First-principles data

Q: What does LAK give for La2Pd4As3P [Amm2] (remark: doubtful: it includes the strain energy of another functional's geometry)?
A: The LaPd2As2–LaPd2P2 mixing energy (I4/mmm endmembers as reference) is 3.362 meV atom⁻¹.

Q: What does GGA-PBEsol give for LaPd2AsP [I4mm] (remark: doubtful: it includes the strain energy of another functional's geometry)?
A: The LaPd2As2–LaPd2P2 mixing energy (I4/mmm endmembers as reference) is 0.913 meV atom⁻¹.